HfP2O6F2 (P-3m1) by LDA -> electron effective mass 0.93 m_e
SrSnF6 (Fm-3m) by SCAN+rVV10 -> electron effective mass 0.69 m_e
TaVP2O10 (P4mm) by PBEsol+U -> electron effective mass 1.71 m_e
YTlSSe (P6_3mc) by PBEsol -> electron effective mass 0.41 m_e
francium astatide (Pm-3m) by LAK -> electron effective mass 0.20 m_e
Bi2In2Ga2Se9 (C2/m) by r²SCAN+D3(BJ) -> electron effective mass 0.29 m_e
Sn2S3Se (P-1) by r²SCAN+rVV10 (remark: doubtful: differences from other cells or methods may come from unequal k-meshes, smearings or other settings) -> electron effective mass 0.39 m_e
SiGeSb2Se6 (R3) by r²SCAN+D3(BJ) -> electron effective mass 0.16 m_e
BaTiS4 (C2/c) by r2SCAN (remark: doubtful) -> electron effective mass 2.59 m_e
SnCd2HgSe4 (I-4) by r2SCAN -> electron effective mass 0.30 m_e
Mg3Hf2TiN6 (C2/m) by r2SCAN -> electron effective mass 0.46 m_e
Hf2PdNiSi2 (R3m) by r²SCAN-L (remark: doubtful) -> electron effective mass 0.75 m_e